Calculated properties

r²SCAN run on amorphous indium zinc oxide with an atomic In:Zn ratio of 5:1, O atom (bonded to 4 In; 3.45 Å from the defect) at an O vacancy holding two H (charge +2; as one H on metal and a hydroxyl; the missing O was bonded to 3 In; nearest metals In at 2.1 Å, In at 2.1 Å, In at 2.3 Å, In at 3.4 Å and In at 3.6 Å) (remark: such values missed their lab check; a learned potential made the glass; includes a lasting rearrangement of the glass) finished: ¹⁷O C_Q = 1.88 MHz, ηQ = 0.88
r2SCAN with HSE06 band edges run on c-boron nitride, point defect Mo_i (remark: a lower state may be missing; not converged with the cell's size; such peaks were too low in GaN) finished: emission peak energy for radiative electron capture in charge state +1 = 2.89 eV
HSE06//r2SCAN+rVV10 run on initially bare rutile SnO2(110), after replacing 7.0 O per nm² by 2 Cl each, removal of one surface atom as SnCl4(g), 1.29 nm² cell (remark: not checked against measurements; a rebuilt layer, which a real surface needn't reach; an upper bound; sensitive to the slab's thickness) finished: E_removal (easiest site found, any ligands from the surface) = -0.56 eV
LAK + defect scattering theory run on moly disilicide [I4/mmm, no. 139], point defect H_i (remark: not checked against measurements; only the initial slope, as a whole at.% may add far less; may not be converged with the cell's size) finished: direction-averaged residual resistivity per atomic percent in the dilute limit = 18.4 μΩ cm per at.%
r²SCAN run on oxygen vacancy in amorphous indium–zinc oxide (In:Zn atomic ratio 1:3), site-averaged, O coordinated to 4 Zn (remark: a learned potential made the glass; not checked against measurements) finished: energy relative to the average O site, charge +2 = 0.00 eV
LAK on r2SCAN geometries run on amorphous InGaZnO4 of low density (4.75 g/cm³), O atom (bonded to 2 In and 2 Zn; 3.16 Å from the defect) at interstitial H (charge -1; as H on metal; nearest metals Zn at 1.7 Å, In at 1.8 Å, Zn at 2.9 Å, In at 3.2 Å and Ga at 3.3 Å) (remark: such values missed their lab check; a learned potential made the glass; usually not the lowest form at this charge) finished: ¹⁷O C_Q = 1.44 MHz
CCSD(T)//ωB97X-D3(BJ) run on gas-phase dissociative electron attachment e⁻ + n-Si4H10 → SiH3SiH2SiH2SiH2 + H⁻, parent molecule: tetrasilane (remark: not checked against measurements) finished: 0 K thermochemical threshold energy = 3.03 eV
HSE run on HfSiO4 [I41/amd], interstitial W (remark: a lower state may be missing; spin-orbit coupling matters here, and is left out; less sure for a partly filled d or f shell; the host's gap may be too narrow; this method missed its lab check) finished: (-2/-4) transition level above the valence band = 6.19 eV, (-2/-4) transition level below the conduction band = 1.03 eV
B3LYP-D4/C-PCM with no outer waters run on [Ru(C4H3O6)(H2O)3] species in an aqueous medium, octahedral, doublet, ligand bound by 1 alcohol O and 2 carboxyl O, protonated at alcohol O; ligand, in any protonation state: L-tartrate finished: bond length from Ru to the ligand's alcohol O = 1.918 Å, min. Ru–O bond length (ligand carboxyl O) = 2.029 Å, maximum Ru–O(carboxyl) bond distance = 2.037 Å, d_min(Ru–OH2) = 2.118 Å, length of the longest ruthenium–water bond = 2.130 Å
HSE run on HfO2/SiO2 on Si(001) (model 2), O atom (bonded to 2 Si at 1.61 Å with an angle of 131°; 2.9 Å into the amorphous SiO2 from the SiO2/HfO2 interface nearest the channel's lower face) in a stack (remark: one small model of the interface) finished: net charge on O from ground-state IAO population analysis = -0.92 e
rev-vdW-DF2 on r2SCAN+rVV10 geometries run on one Na atom on free-standing monolayer 1H-WSe2 with one Se vacancy in the upper face (remark: the same calculation in r2SCAN+rVV10 missed its lab check) finished: binding energy at the global-minimum site with respect to the free atom, positive if bound = 1.72 eV, energy at the top of the pass-through barrier, relative to the atom far from the sheet = 4.43 eV, energy of the lowest-energy site referenced to the adatom on the pristine sheet = -1.20 eV, energy difference between the penetration transition state and an adatom on the pristine sheet, positive if the transition state is higher = 4.95 eV
one-shot HSE06 on r2SCAN+rVV10 orbitals and geometries run on free-standing (011)-oriented film of polar orthorhombic HfO2 (Pmn21, 4 cation layers thick), indexed using lattice constants 3.4 × 5.1 × 3.8 Å, uncoated, each face named for its polarity prior to relaxation (remark: not checked against measurements) finished: bulk energy difference ΔE, parent phase minus monoclinic (P21/c) phase = 136.2 meV per cation